Formula, Space group, Case, Method, Remark, Result
In2Ga5P6As, P1, "neutral point defect V(Ga) (site 1 of 5), 42-site supercell", DFT-r2SCAN, "doubtful: the moment doesn't fit the electron count, so bands are partly filled on this k-mesh", net spin magnetization integrated over the cell 0.502 Bohr magnetons; largest local spin magnetic moment μ_spin 0.155 Bohr magnetons
scheelite-type yttrium orthovanadate, I41/a, "point defect Hf(V), substituted fraction x = 1/4", DFT-PBEsol, -, net spin magnetization integrated over the cell 1 Bohr magnetons; largest local spin magnetic moment μ_spin 0.143 Bohr magnetons
zinc-blende BeSe, F-43m, "Ge substituting for Se, 1 in 27", PBEsol+SOC, -, net spin magnetization integrated over the cell 1.982 Bohr magnetons; largest local spin magnetic moment μ_spin 0.507 Bohr magnetons; maximum absolute local orbital moment 0.035 Bohr magnetons
TiO2-II, Pbcn, "H substituting for O, 1 in 32", DFT (LDA), "doubtful: the moment doesn't fit the electron count, so bands are partly filled on this k-mesh", net spin magnetization integrated over the cell 0.794 Bohr magnetons; largest local spin magnetic moment μ_spin 0.132 Bohr magnetons
MgBi2O4, C2/m, "point defect As(O) (next to 1 Bi and 2 Mg), substituted fraction x = 1/16", r2SCAN+rVV10, -, net spin magnetization integrated over the cell 1 Bohr magnetons; largest local spin magnetic moment μ_spin 0.488 Bohr magnetons
MgCd4O5, I-4, "point defect N(O) (next to 4 Cd), substituted fraction x = 1/20", vdW-DF2, -, net spin magnetization integrated over the cell 1.074 Bohr magnetons; largest local spin magnetic moment μ_spin 0.445 Bohr magnetons
scheelite lanthanum niobate, -, "point defect Ru(Nb), substituted fraction x = 1/8", DFT-r2SCAN, -, net spin magnetization integrated over the cell 1 Bohr magnetons; largest local spin magnetic moment μ_spin 0.518 Bohr magnetons
LiAgCl2, I-42d, "neutral point defect V(Cl), 32-site supercell", r2SCAN+D3(BJ), -, net spin magnetization integrated over the cell 1 Bohr magnetons; largest local spin magnetic moment μ_spin 0.125 Bohr magnetons